Calculated properties

InGaZnO4 (amorphous, low density, 5.24 g/cm³), O atom (bonded to 1 In, 1 Ga and 1 Zn; 3.38 Å from the defect) at an O vacancy (charge 0; the missing O was bonded to 2 In and 2 Zn; nearest metals In at 1.5 Å, Zn at 2.3 Å, In at 2.3 Å, Zn at 3.3 Å and Ga at 3.4 Å) by r²SCAN (remark: not checked against measurements; a learned potential made the glass; with the core hole its sign may differ) => initial-state O 1s core-level shift (CLS) from the mean O binding energy in the defect-free film 0.29 eV, initial-state O 1s core-level binding energy shift relative to the same atom in the defect-free structure 0.20 eV
CoI2 (C2/m) by rev-vdW-DF2 (remark: not checked against measurements; open d shells are described poorly without a U) => heat of formation at 298 K from solid cobalt and I2 gas at 1 bar, with harmonic phonons -0.270 eV atom⁻¹
H-covered Ru(0001) (θ = 1 ML, fcc sites), surface Ru atom (bonded to 2 H and 9 Ru, and to O of the adsorbate; level with the adsorbate-free surface's top heavy atom; one of 2 alike) beside reacted Co(CO)3(NO) (turned into C3HCoNO4 (with H from the slab, on H and Ru)), at a coverage of 0.99/nm² by PBEsol ΔSCF on r2SCAN+rVV10 geometries (remark: its lab check passed, but had no case like this; other products may be lower) => Fermi-referenced Ru 3d5/2 XPS binding energy calibrated to a single measured peak 279.94 eV, Ru 3d5/2 chemical shift referenced to the substrate's own Ru 3d5/2 line -0.05 eV
the reaction CH3N(CH3)CH2CN(CH2)CH3* → CH3N(CH3)CH2CN(CH)CH3* + H* on Al/Co-terminated CoAl(110) by r2SCAN+rVV10//rev-vdW-DF2 (remark: not checked against measurements; the slab's lower magnetic state isn't used) => energy change of the surface reaction, each species adsorbed on its own -0.46 eV
rhodium (Fm-3m, no. 225), constant hydrostatic P = 4 GPa, tension ∥ [100], other σ_ij relaxed, σ and ε referenced to the state under P alone by GGA-PBEsol (remark: not checked against measurements; in r2SCAN an instability sets in before the peak) => ideal strength in tension (first peak of the true stress vs. strain curve) 43.5 GPa, ε_eng at peak tensile stress 32.5 %
loss of one O atom from adsorbed MoO2I to the Mo(110) surface, leaving MoOI* and O*, at an oxygen precoverage of 6.2 atoms per nm², slab area 1.12 × 10⁻¹⁴ cm² per cell by harmonic transition-state theory on optB88-vdW//rev-vdW-DF2 (remark: the same calculation in rev-vdW-DF2 missed its lab check on clean surfaces' barriers; the layer rearranges into a higher form than its reference, and a lower one may exist) => log10 k_fwd (s⁻¹) at 200 °C 9.1, log10 k_fwd (s⁻¹) at 300 °C 9.7, log10 k_fwd (s⁻¹) at 400 °C 10.1, log10 of the reverse rate constant in s⁻¹ at 300 °C, per site at unit coverages 4.4
low quartz (silica), substitutional antimony impurity at the silicon site (Sb_{Si}), total spin moment of 0 μB in the +1 charge state and 1 μB in the 0 charge state by DD-r2SCAN (remark: other motions may carry the capture; one vibration describes it poorly; such barriers missed their lab check, and real ones can be far lower) => Marcus barrier for conduction-band electron capture by the +1 charge state 1.03 eV
O dangling bond (backed by one Si) near the interface of SiO2 on Si(001) under 1.5% biaxial compression, 5.4 Å deep in a-SiO2, measured from interface 1 by HSE (remark: one site in one model) => net spin polarization N↑ − N↓ in charge state -1 0.00 Bohr magnetons, closest-neighbor bond length of the O atom, to Si, charge state -1 1.531 angstrom, intrinsic atomic orbital charge, O atom, q = -1 -1.06 e
lone indium adatom on suspended monolayer 1H-MoSe2 with one oxygen dopant replacing an Se atom of the upper face, at the saddle point for penetration through the sheet by r2SCAN+rVV10 => energy cost of deforming the sheet 6.08 eV
Si(100)-2×1 with the dangling bond of every dimer atom saturated by one F, etch step Cl2(g) → Cl (on a further Si) + Cl (on a further Si), with the surface's Si-Si parted (the first reaction of Cl2 near the Si-Si back bond of (*Si)SiF3; once the site has reacted with 2 F2), simulation box with 1.18 nm² in-plane area by rev-vdW-DF2//r2SCAN+rVV10 (remark: r2SCAN+rVV10 missed its lab check on barriers; a lower path may exist; another bond may react more easily) => activation barrier relative to the adsorbed reactants 0.40 eV, TS energy relative to isolated reactants 0.18 eV, E_a (reverse) 3.59 eV, overall activation barrier ΔE‡ (largest uphill difference between any state and a subsequent one) 0.40 eV
tungsten (Im-3m, no. 229), (5 4 -1)-oriented surface, stepped surface with (110) terraces, unreconstructed by r2SCAN+rVV10 on rescaled PBEsol geometries (remark: not checked against measurements) => WF 4.75 eV
gas-phase bond fission of MoOBr2 yielding MoBr2 + O by PBE0-D3(BJ)//ωB97X-D3(BJ) (remark: not checked against measurements) => BDE(0 K) 6.42 eV
β-Si3N4(0001) with 6.0 OH/nm² and 6.0 NH/nm², reaction N-H* + Hf(NO3)4 → N-Hf(NO3)3* + HNO3, 1.50 nm² supercell, gas pressure 10 Pa by transition-state theory on rev-vdW-DF2//r2SCAN+rVV10 (remark: this method missed its lab check on sticking probabilities; includes a surface proton's move; other bonds change too; the slab has a lower form; with estimated vibrations) => decadic logarithm of the rate coefficient in s⁻¹ for reaction out of the adsorbed state at 250 °C -7.6
amorphous HfO2 surface bearing 6.7 OH groups per nm², reaction O-H* + HfI4 → O-HfI3* + HI at a full inhibitor layer of ethanol (bound by EtOH + OH* → C2H5O* + H2O; 5.9 per nm²), 1.19 nm² supercell, gas pressure 10 Pa by transition-state theory on optB88-vdW//r2SCAN+rVV10 (remark: not checked against measurements; a lower path may exist; an unconfirmed saddle; one patch of a glass that a learned potential made; with estimated vibrations) => decadic logarithm of the rate coefficient in s⁻¹ for reaction out of the adsorbed state at 250 °C 2.2
Pca21-phase Hf0.5Zr0.5O2 doped with 6.25% La and 6.25% Ga (cation-site basis) and containing 3.12% compensating O vacancies (O-site basis), σ = 0, single SQS configuration, Hf14Zr14La2Ga2O62 by r2SCAN+rVV10 => mean atomic charge of La from Bader analysis 2.14 e, mean atomic charge of Hf from Bader analysis 2.72 e, mean atomic charge of Zr from Bader analysis 2.68 e, mean atomic charge of Ga from Bader analysis 1.99 e, mean atomic charge of O from Bader analysis -1.35 e
bare α-Al2O3(0001), recoil ejection of Al from the surface, single trajectory, topmost Al bonded to 3 O atoms of the slab and given 16.96 eV of kinetic energy along the outward normal, 1.37 nm² supercell, T = 0 K by r2SCAN molecular dynamics => PE gain (t = 4.94 fs) 1.18 eV, PE gain (t = 10.31 fs) 4.85 eV, PE gain (t = 15.52 fs) 7.59 eV, PE gain (t = 23.02 fs) 10.07 eV, PE gain (t = 31.72 fs) 11.93 eV, PE gain (t = 40.14 fs) 13.03 eV
L12 ZrIr3 by r²SCAN (remark: not checked against measurements) => resistivity–mean free path product, constant-λ approximation 8.41 ×10⁻¹⁶ Ω m²
iridium (Fm-3m, no. 225), Mg substituting for Ir at an intrinsic stacking fault (ISF) on (111) by r²SCAN => net atomic charge of Mg from Bader analysis, site nearest the fault plane 1.64 e, distance between magnesium and its closest atom, for Mg on the site nearest the fault plane 2.723 angstrom, Bader charge on Mg in the bulk-like region far from the fault 1.64 e, Mg nearest-neighbour distance far from the fault plane 2.722 angstrom, relaxation volume far from the fault 0.6 Å^3
the reaction SiH2Cl2* → SiH2Cl* + Cl* on Si-terminated NiSi2(111) by RPBE//rev-vdW-DF2 (remark: not checked against measurements) => energy change of the surface reaction, each species adsorbed on its own -0.74 eV
Co/Si-terminated CoSi(100) with adsorbed SiH3 by rev-vdW-DF2 => nearest surface Co distance from adsorbate Si 2.27 angstrom, shortest bond between an Si atom of the adsorbate and an Si atom of the surface 2.77 angstrom, nearest surface Co distance from adsorbate H 1.58 angstrom, maximum Si-H bond length within the adsorbate 1.74 angstrom